DFT results

the reaction Mo((CH3)3CN)2(N(CH3)2)2* → Mo((CH3)3CN)2(CH3NCH2)(N(CH3)2)* + H* on Mo(110) precovered with 1.1 (CH3)3CN per nm², 1.75 nm² cell / harmonic transition-state theory on rev-vdW-DF2 (remark: this method missed its lab check on clean surfaces' barriers; an adsorbed state may be short-lived; may be too fast, as any rise to the separated fragments isn't counted) / log10 of the forward rate constant in s⁻¹ at 200 °C: 10.2 / log10 of the forward rate constant in s⁻¹ at 300 °C: 10.7 / log10 of the forward rate constant in s⁻¹ at 400 °C: 11.1
α-cristobalite SiO2(101) with 4.9 F per nm², etch step (*O)3SiF + F(g) → (*O)2SiF2 + *O• (F• breaking the Si-O back bond, from the Si side), 1.63 nm² cell / ωB97M-V//r2SCAN+rVV10 with a CCSD(T) cluster correction (remark: not checked against measurements) / adsorption energy before reaction (negative if bound): 0.05 eV / product energy with respect to the separated reactants: -0.74 eV